First-principles data

Crystal & Symmetry & Theory & Remark & Result \\
\hline
FeHfSi₂ & Immm, No. 71 & DFT (r2SCAN) & the magnetic order is undecided & max. atomic moment 1.82 μ_B; net magnetization 0.00 T; abs((N_↑ − N_↓)/(N_↑ + N_↓)) at EF 0.00 %; energetic preference for ferromagnetism over the lowest-lying alternative ordering -9 meV per magnetic atom \\
Ca2Co12P7 & P-6 & DFT (r2SCAN) & - & max. atomic moment 1.37 μ_B; net magnetization 0.36 T; abs((N_↑ − N_↓)/(N_↑ + N_↓)) at EF 47 %; energetic preference for ferromagnetism over the lowest-lying alternative ordering 22 meV per magnetic atom \\
GaNi₃Mn & Cmmm, No. 65 & DFT (r2SCAN) & - & max. atomic moment 3.57 μ_B; net magnetization 0.00 T; abs((N_↑ − N_↓)/(N_↑ + N_↓)) at EF 0.00 %; energetic preference for ferromagnetism over the lowest-lying alternative ordering -90 meV per magnetic atom \\
CrRh4Pt4 & I4/mmm & DFT (r2SCAN) & - & max. atomic moment 2.61 μ_B; net magnetization 0.04 T; abs((N_↑ − N_↓)/(N_↑ + N_↓)) at EF 16 %; energetic preference for ferromagnetism over the lowest-lying alternative ordering 66 meV per magnetic atom \\
Ga₈Co₂Mn & I4/mmm, No. 139 & DFT (r2SCAN) & - & max. atomic moment 2.56 μ_B; net magnetization 0.20 T; abs((N_↑ − N_↓)/(N_↑ + N_↓)) at EF 83 %; energetic preference for ferromagnetism over the lowest-lying alternative ordering 27 meV per magnetic atom \\
NiHg₁₂Mg₃Se₁₆ & Fmm2, No. 42 & r2SCAN+rVV10 & - & max. atomic moment 1.36 μ_B; net magnetization 0.00 T; energetic preference for ferromagnetism over the lowest-lying alternative ordering -9 meV per magnetic atom \\
Rh₂Mn₅ & C2/m, No. 12 & DFT (r2SCAN) & - & max. atomic moment 3.79 μ_B; net magnetization 0.00 T; abs((N_↑ − N_↓)/(N_↑ + N_↓)) at EF 0.00 %; energetic preference for ferromagnetism over the lowest-lying alternative ordering -243 meV per magnetic atom \\
Eu₄LaO₅ & I4/mmm, No. 139 & DFT (r2SCAN) & the magnetic order is undecided & max. atomic moment 6.65 μ_B; net magnetization 0.00 T; abs((N_↑ − N_↓)/(N_↑ + N_↓)) at EF 0.00 %; energetic preference for ferromagnetism over the lowest-lying alternative ordering -1 meV per magnetic atom \\